Task: estimate the DFT (r2SCAN) result for a vacancy of O next to a vacancy of Zn in InGaZnO4 [P2/m] (with its cations ordered, on the O site with 2 Ga + 2 Zn neighbours at a mean 1.99 Å, net spin 1 μB at charge +1 and 0 μB at charge 0) (remark: one charge is never the lowest (negative U); such values missed their lab check).
Answer: 1D effective phonon energy ħΩ, charge +1, +1/0 CCD 32 meV, ΔE_rel at q = 0, initial geometry q = +1 0.41 eV, electron–phonon coupling strength (Huang–Rhys factor) in charge state 0, from the geometry of charge state +1 7.9, 1D effective phonon energy ħΩ, charge 0, +1/0 CCD 37 meV and emission bandwidth at 0 K for electron capture by a center of charge +1 0.37 eV

Task: estimate the DFT (r2SCAN) result for amorphous W₄N with one added Ag atom (relaxed from the largest voids, site-averaged) (remark: not checked against measurements; a learned potential made the glass; the glass settled further at some sites).
Answer: solution energy relative to bulk Ag 1.88 eV

Q: What does DFT (r2SCAN) give for C-doped InP (F-43m, 6.25% of P sites substituted, 1.2×10²¹ cm⁻³) (without spin-orbit coupling, r2SCAN+rVV10 cell size and shape kept as before doping, periodically spaced neutral dopants) (remark: not checked against measurements)?
A: The Fermi level position below the valence band maximum is 0.260 eV and the ε_c − ε_F is 1.146 eV.

Task: estimate the DFT-LDA result for a superlattice of alternating (110) layers of perovskite SrTiO₃ and BaZrO₃ (layer thicknesses of 2 and 2 cation planes, no external stress, P2 phase, pseudocubic a ≤ b) (remark: the same calculation in r2SCAN+rVV10 missed its lab check; the cell is polar, so this may be a frozen ferroelectric's response; omits the quantum motion that keeps real SrTiO3 non-polar).
Answer: soft-mode wavenumber along a 34 cm-1, soft-mode frequency along the b axis 34 cm-1, frequency of the soft mode polarized along c 110 cm-1, Δε_soft/ε_ion along a 0.26, fractional soft-mode contribution to ε_ion along b 0.33 and c-axis soft-mode contribution normalized to the c-axis ionic dielectric constant 0.12

Task: estimate the DFT (r2SCAN) result for F interstitial in amorphous In-Ga-Zn-O (In:Ga:Zn = 2:2:1) (site where it relaxes to a fluoride ion in the -1 charge state, F coordinated to two In (2.20, 2.28 Å) and one Zn (2.29 Å), Fermi level at the CBM, referenced to ½F₂) (remark: a learned potential made the glass; not checked against measurements; one site in one model).
Answer: formation energy in charge state -1 -2.98 eV

Q: What does r2SCAN ΔSCF give for Si on Zr's site next to interstitial H in monoclinic ZrO2 [P21/c] (charge -1, atom: O with 1 Si at 1.63 Å and 2 Zr at 2.12 to 2.22 Å, 1.6 Å from the defect) (remark: such values missed their lab check)?
A: The O 1s core-level shift relative to the same site in the perfect crystal is 0.97 eV, the O 1s XPS chemical shift vs. the mean of all oxygen sites in the defect-free crystal is 0.74 eV, the initial-state component of the oxygen 1s XPS chemical shift, referenced to the same crystallographic site in the defect-free host is 0.38 eV and the core-hole screening component of the oxygen 1s XPS chemical shift vs. the same crystallographic site in the defect-free crystal is 0.59 eV.

Q: What does transition-state theory on HSE06-D3(BJ)//r2SCAN+rVV10 give for RuO4 adsorbed on a full inhibitor layer of butyl(dimethylamino)dimethylsilane (bound by SiMe2(nBu)(NMe2) + H* → SiC6H15* + C2H7N; 2.1 per nm²) on amorphous SiO₂ with 4.1×10¹⁴ OH/cm² (1.45 nm² periodic slab, gas held at 10 Pa) (remark: not checked against measurements; one patch of a glass that a learned potential made; the slab has a lower form; with estimated vibrations)?
A: The log10 of the equilibrium fractional coverage by the intact molecule at 250 °C, ignoring reactions is -6.1.

Q: What does hybrid DFT (HSE06) give for a B–H defect pair (B_{C}–Hᵢ) in cubic diamond (C) (minimum-energy configuration at every charge state) (remark: the pair may not be bound)?
A: The relaxation volume for q = -1, E_F at the VBM is 6.6 Å3, the charge-state -1 relaxation volume, Fermi level pinned to the conduction band edge is 5.8 Å3, the lowest (most negative or least positive) strain derivative of the formation energy among defect orientations, (001) biaxial tension, charge state -1, Fermi level at the valence band maximum is -355 meV/%, the upper bound over defect orientations of the formation energy change per unit tensile biaxial strain in the (001) plane, charge -1, Fermi level at VBM is -317 meV/%, the rate of change of the formation energy with uniaxial-stress tensile strain along [110], q = -1, Fermi energy at the valence band edge, lowest value over orientations is -284 meV/% and the strain coefficient of the formation energy (tension positive) for uniaxial loading along [110] with free lateral relaxation, most positive over orientations, charge -1, Fermi level at E_V is -64 meV/%.

Q: What does ωB97M-V//ωB97X-D3(BJ) give for the gas-phase dissociation FeCl2⁺ → FeCl⁺ + Cl (remark: not checked against measurements)?
A: The 0 K dissociation energy is 2.26 eV.

Task: estimate the HISS result for a Si dangling bond (backed by two C and one N) near the interface of nitrided SiO2 on 4H-SiC(11-20) (0.6 Å into the 4H-SiC from interface 2, total charge 0, reaction: Si• + H2O → Si-OH + H) (remark: one path at one site in one model; the bonds that change differ from those named; an end point may not be fully relaxed; the path dips below its start; the reactants have a lower arrangement; not checked against measurements).
Answer: initial-state energy on the reaction path, measured from the bare neutral dangling bond and isolated H₂O -0.03 eV

Task: estimate the HSE06 + transition-state theory with r2SCAN prefactors result for interstitial H in amorphous In-Ga-Zn oxide (In:Ga:Zn = 1:3:6) (154-atom sample no. 5) (remark: a learned potential made the glass; the activation energy is too high, to judge by measurements).
Answer: log₁₀ D_q (cm² s⁻¹), q = +1, at 100 °C -17.3, log₁₀ D_q (cm² s⁻¹), q = +1, at 200 °C -14.2, log₁₀ D_q (cm² s⁻¹), q = +1, at 300 °C -12.1 and log₁₀ D_q (cm² s⁻¹), q = +1, at 400 °C -10.6

Q: What does transition-state theory on r2SCAN+rVV10 give for the reaction [C4H9S]* + Hf(MeCp)2Me2 → Me* + [C4H9S]Hf(MeCp)2Me (Hf(MeCp)2Me2 = dimethylbis(methylcyclopentadienyl)hafnium) at a full inhibitor layer of butanethiol (bound by BuSH + OH* → C4H9S* + H2O; 3.3 per nm²) on amorphous HfO2 with 6.7 OH per nm² (1.19 nm² cell, gas at 10 Pa) (remark: not checked against measurements; an unconfirmed saddle; in the adsorbed product the ligand only bridges to the surface; one patch of a glass that a learned potential made; the separated products may be too high; with estimated vibrations)?
A: The log10 of the net rate per site in s⁻¹ at 150 °C, for this reaction in the absence of competing ones is -12.1, the log10 of the net rate per site in s⁻¹ at 250 °C, for this reaction in the absence of competing ones is -10.5 and the log10 of the net rate per site in s⁻¹ at 350 °C, for this reaction in the absence of competing ones is -9.4.